Simulation summary

Within r2SCAN meta-GGA, Pd₂MgLi₂ in P3̄m1 is found to have a bulk modulus B0 of 47 GPa.
Within r2SCAN+rVV10, Ga₂Y₄O₉ in P2₁/c is found to have a bulk modulus B0 of 137 GPa.
Within r2SCAN meta-GGA, Ir₇Ni in Fm3̄m is found to have a bulk modulus B0 of 351 GPa.
Zr6N in P-31m was studied in r2SCAN meta-GGA, where its bulk modulus B0 equals 111 GPa.
Within r2SCAN+rVV10, SrIF in P4/nmm is found to have a bulk modulus B0 of 25 GPa.
Within r2SCAN meta-GGA, Pt5ZnSe in P4/mmm is found to have a bulk modulus B0 of 182 GPa.
Zn₄OsRu₃Ni₂₄ in Cmmm was studied in r2SCAN meta-GGA, where its bulk modulus B0 equals 225 GPa.
C49 hafnium disilicide was studied in r2SCAN meta-GGA, where its bulk modulus B0 equals 136 GPa.
Within r2SCAN+rVV10, ScKTe₂ in R3̄m is found to have a bulk modulus B0 of 35 GPa.
Within r2SCAN meta-GGA, CeSrBaO₄ in Pnma is found to have a bulk modulus B0 of 90 GPa.
L10 PdAg in P4/mmm was studied in r2SCAN meta-GGA, where its bulk modulus B0 equals 140 GPa.
Within r2SCAN+U, V₆Hf₂Co₂TlNa₅O₂₄ in C2/c is found to have a bulk modulus B0 of 79 GPa.